| compound | case | theory | remark | result |
|---|---|---|---|---|
| single oxygen vacancy near the interface between (100)-oriented orthorhombic HfO<sub>2</sub> and the amorphous Al<sub>2</sub>O<sub>3</sub> beneath it | 0.1 Å into the amorphous Al2O3 from interface 2, at a site bonded to 2 Al + 2 Hf | HSE06 | one site in one model; a metastable level; this method missed its lab check | transition level above valence band of orthorhombic HfO2 (+1/0) 4.08 eV; transition level below conduction band of orthorhombic HfO2 (+1/0) 1.95 eV; transition level above valence band of amorphous Al2O3 (+1/0) 3.59 eV; transition level below conduction band of amorphous Al2O3 (+1/0) 1.85 eV |
| interstitial H near the interface of orthorhombic HfO2(100) on amorphous SiO2 | 1.5 Å into the amorphous SiO2 from interface 2, bonded to 1 O at charge +1, bonded to 1 Hf + 1 Si at charge -1 | HISS | one site in one model; a metastable level in HSE06; the H stays a proton, with its electrons on the stack's own atoms; its depth differs with its charge; the same calculation in HSE06 missed its lab check | transition level above valence band of orthorhombic HfO2 (0/-1) 3.32 eV |